First-principles data

When CuY (B2 (CsCl type), Pm-3m) at ambient pressure is measured, the band gap is 0 eV (a metal, no gap). DFT (PBE) gives CsCl-type CuY (under 2 GPa pressure) a theoretical bandgap of 0.00 eV.
GW (G0W0 from PBE) gives TaNaSO2 (P4/mmm) (ε_biax = -1% in the (110) plane) a theoretical bandgap of 2.25 eV.